DFT results

Crystal & Symmetry & System & Theory & Remark & Result \\
\hline
CaMg₂Sb₂ & P3̄m1, #164 & [112̄0] axis strained uniaxially by +1% & LDA & - & calculated E_g^dir 1.239 eV \\
Al₃As₂Sb & I4̄m2, #119 & - & PET-MAD-S 1.6 (machine-learned potential) & - & G_H 35.02 GPa; polycrystalline Young's modulus (Hill) 88.24 GPa; elastic stiffness coefficient c11 112.5 GPa; elastic stiffness coefficient c12 24.83 GPa; elastic stiffness coefficient c13 45.86 GPa; elastic stiffness coefficient c33 93.27 GPa \\
SnGeSSe & Pmc21 & -2% biaxial strain in the (001) plane & rev-vdW-DF2 & doubtful: the gap is so narrow that the bands may be inverted & hole conductivity effective mass (directional harmonic mean) 0.316 m_0 \\
SnGeSi₂O₈ & Immm, #71 & pressure: 9 GPa & mBJ & - & calculated E_g^dir 4.596 eV \\
CoNiSi2 & P21 & - & GGA-PBEsol & - & ΔE_f -0.6 eV per atom \\
NaLiSe & F-43m & -1.5% biaxial strain in the (001) plane & GGA-PBE & - & mass per unit volume 2.699 g/cm^3; mean nearest-neighbour distance 2.792 Å; shortest Na nearest-neighbour distance 2.792 Å; maximum distance from Na to its first-shell neighbors 2.792 Å; strain perpendicular to the (001) plane 0.917 % \\
ZnV₂O₆ (zinc metavanadate) & C2/m, #12 & (100) biaxial strain, ε = +1.6% & GGA-PBE & doubtful: this method may have relaxed the cell to another structure than the given one & calculated E_g^dir 2.382 eV \\
BaMg₂Bi₂ & P3̄m1, #164 & [0001] axis strained uniaxially by +2.4% & GGA-PBEsol & - & calculated E_g^dir 0.542 eV \\